Computed values

r²SCAN+rVV10 run on amorphous Si3N4 with 4.3 NH2 and 4.3 NH per nm², reaction N-H* + MoO2Cl2 → N-MoO2Cl* + HCl at a full inhibitor layer of methanesulfonic acid (bound by MeSO3H + NH2* → CH3SO3* + NH3; 3.4 per nm²), 1.16 nm² cell (remark: not checked against measurements; its edge-sharing tetrahedra may be unusually reactive; one patch of a glass that a learned potential made; the slab has a lower form) finished: ETS − E(separated reactants) = 0.90 eV, energy barrier with respect to the adsorbed state = 1.70 eV, reaction energy to the adsorbed products, relative to the separated reactants = 0.00 eV, reaction energy including product desorption, relative to the separated reactants = 0.30 eV
DLPNO-CCSD(T)/CBS//B3LYP-D4 plus ωB97M-V/SMD solvation with no outer waters and a literature proton hydration energy run on acid dissociation [Sn(C2H3N3)(H2O)3]²⁺ ⇌ [Sn(C2H3N3)(OH)(H2O)2]⁺ + H⁺ in water, ligand, in any protonation state: 1,2,4-triazole (remark: the same calculation in ωB97M-V/SMD missed its lab check; the method's mean absolute error on like measurements is 4.4 log units) finished: pK_a at 25 °C = 0.3
HSE06 run on sapphire (aluminium oxide), interstitial oxygen (O_i), charge +1, spin 1/2, about C1 symmetry, nucleus: O with 4 Al at 1.87 to 2.03 Å, 3.47 Å from the atom with the most spin finished: site-projected net spin of p character (PAW sphere) = 0.017 electrons
DD-PBE0 on HSE06 geometries run on monoclinic zirconium oxide, carbon at the oxygen position (C_O), charge +2, spin 1, on the O site with 3 Zr at a mean 2.09 Å, about C1 symmetry, nucleus: O with 1 C at 1.32 Å and 2 Zr at 2.19 to 2.23 Å, 1.32 Å from the atom with the most spin (remark: this charge is never the stable one; the ground state is unsure) finished: ¹⁷O isotropic hyperfine coupling constant = -12.1 MHz, ¹⁷O dipolar hyperfine coupling T (A∥ = a_iso + 2T) = 10.8 MHz, eQV_zz/h at the ¹⁷O nucleus = -5.44 MHz, net spin within the atom's Voronoi cell = 0.260 electrons
rev-vdW-DF2 run on surface dissociation step SiFI* + * → SiF* + I* on Co/Si-terminated CoSi(100) finished: Si-I separation at the saddle point for the dissociating bond = 3.56 Å, magnitude of the imaginary frequency at the transition state in the rigid-slab approximation = 30 cm-1, net Bader charge of the adsorbate at the transition state = -0.03 e, zero-point energy contribution to the forward activation barrier = -0.01 eV
RPBE//rev-vdW-DF2 run on adsorbed OSiO on the Si-terminated (011) facet of IrSi (axes chosen so that b < a < c) (remark: the same calculation in rev-vdW-DF2 missed its lab check) finished: formation energy relative to H2O(g), SiH4(g) and H2(g) = -2.04 eV
r2SCAN run on amorphous mixed oxide of indium, gallium and zinc in the atomic proportions 2:1:1, In atom (bonded to 6 O at 2.09 to 2.41 Å), defect-free quenched configuration #3 (remark: such values missed their lab check, which had only other elements; a learned potential made the glass; the sign means little, as η is near 1) finished: ¹¹⁵In nuclear quadrupole coupling constant (C_Q) = -188 MHz, ηQ = 0.93
RPBE//rev-vdW-DF2 run on reaction NbCp(CO)* → Nb(CO)* + (Cp)* on Si-terminated NbSi2(10-12) (remark: the surface itself rearranges; the barrier may be too low, as DFT didn't follow the whole path) finished: intrinsic activation energy of the surface step, from the adsorbed reactant = 2.75 eV